DFT results

an isolated pair of neutral N and Sc atoms, lowest electronic state found, relative to the separate atoms by scalar-relativistic CCSD(T) (remark: not checked against measurements; the basis may hold a barely bound electron too tightly) => interaction potential at an internuclear distance of 0.5 Å 388.0 eV
an isolated pair of neutral Co and La atoms, lowest electronic state found, relative to the separate atoms by scalar-relativistic MP2 (remark: not checked against measurements) => interaction potential at an internuclear distance of 0.45 Å 3045.7 eV, interaction potential at an internuclear distance of 0.5 Å 2167.4 eV, interaction potential at an internuclear distance of 0.6 Å 1177.2 eV, interaction potential at an internuclear distance of 0.7 Å 682.6 eV, interaction potential at an internuclear distance of 0.8 Å 399.2 eV, interaction potential at an internuclear distance of 0.9 Å 230.7 eV
isolated neutral Y–Cs atom pair, lowest electronic state found, relative to the separated-atom limit by scalar-relativistic MP2 (remark: not checked against measurements) => interaction potential at an internuclear distance of 3 Å 0.580 eV, interaction potential at an internuclear distance of 3.25 Å 0.385 eV
isolated neutral Cs–Pb atom pair, lowest electronic state found, relative to the separated-atom limit by scalar-relativistic PBE0 (remark: not checked against measurements) => interaction potential at an internuclear distance of 0.9 Å 615.4 eV, interaction potential at an internuclear distance of 1 Å 393.6 eV, interaction potential at an internuclear distance of 1.1 Å 256.6 eV